Calculations on Cr on Sb's site in Bi3SbO7 (P-1) (site 1a at 0 0 0) with r²SCAN with HSE06 band edges yield an emission width at 300 K (electron capture at charge -1) of 0.61 eV.
Calculations on an aluminum-for-germanium substitution (AlGe) in tetragonal ordered Ge0.5Si0.5S2 (I-4) with r²SCAN with HSE06 band edges (remark: further charges may be stable) yield an emission width at 300 K (electron capture at charge 0) of 0.44 eV.
With r²SCAN+rVV10 with HSE06 band edges, we obtain for a titanium-for-vanadium substitution (Ti_{V}) in orthorhombic O5V2 (Pmmn) an emission width at 300 K (electron capture at charge 0) of 0.73 eV.
With r²SCAN with HSE06 band edges, we obtain for a vacant gallium site (VGa) in tetragonal GaN4PZn2 (I-4) an emission width at 300 K (electron capture at charge -2) of 0.58 eV.
With r²SCAN with HSE06 band edges, we obtain for O vacancy in Hf3SiO8 (I-42m) (site 8i at 0.2 0.2 0.42) an emission width at 300 K (hole capture at charge -1) of 0.59 eV.
Calculations on a vacant fluorine site (VF) in monoclinic CaF8In2 (C2/m) (4i site at (0.19, 0, 0.81)) with r²SCAN with HSE06 band edges yield an emission width at 300 K (hole capture at charge 0) of 0.84 eV.
With r²SCAN with HSE06 band edges, we obtain for a vacant phosphorus site (VP) in tetragonal BeP2Si (I-42d) an emission width at 300 K (hole capture at charge 0) of 0.25 eV.
Calculations on an interstitial chromium atom (Cr_{i}) in ZB InP with r²SCAN+rVV10 with HSE06 band edges (remark: further charges may be stable) yield an emission width at 300 K (electron capture at charge +2) of 0.23 eV.
With HSE06, we obtain for B on C's site in 8H-SiC (P63mc) (site 2b at 1/3 2/3 0.22) an emission width at 300 K (electron capture at charge 0) of 0.51 eV.
With r²SCAN with HSE06 band edges, we obtain for an oxygen interstitial (O_{i}) in wurtzite OZn (remark: further charges may be stable) an emission width at 300 K (hole capture at charge -2) of 0.47 eV.
With r²SCAN with HSE06 band edges, we obtain for a vacant phosphorus site (VP) in chalcopyrite In0.5Ga0.5P (I-42d) an emission width at 300 K (hole capture at charge 0) of 0.35 eV.
Calculations on Al on Ti's site in TiO2(B) (C2/m) (site 4i at 0.19 0 0.78) with r²SCAN with HSE06 band edges (remark: further charges may be stable) yield an emission width at 300 K (electron capture at charge 0) of 0.77 eV.